DFT results

fluorinated α-Al2O3(0001), with 5.1 terminal F and 5.1 bridging F per nm², recoil ejection of AlF from the surface, kick along the outward normal to the group AlF as a whole, which has 2 Al-O and 1 Al-F bonds to the surface and whose Al lies 1.61 Å below the highest atom, 1.37 nm² cell at 0 K; r2SCAN; mean length of its Al-O bonds to the surface (before the kick) 1.75 Å; interatomic distance in the Al–F bond to the surface before momentum transfer 1.87 Å; Al-F bond length within the group (before the kick) 1.63 Å; net Bader (AIM) charge on the group in the pre-recoil state 1.67 e; QTAIM charge of the kicked Al atom prior to the kick 2.50 e; mean Bader charge on the bonded F neighbors before the kick -0.92 e